First-principles data

Crystal	Space group	Functional	net magnetic moment μ [μB per atom]
Gd4O4Se3	Cm	r2SCAN	0.00
MnNiAs	Pnma	r2SCAN	1.33